DFT results

Crystal & Method & Remark & Thermochemical threshold energy at 0 K [eV] \\
\hline
reaction PbOF(g) + e⁻ → PbF⁺(g) + O⁻(g) + e⁻ & PBE0-D3(BJ)//ωB97X-D3(BJ) & not checked against measurements & 8.89 \\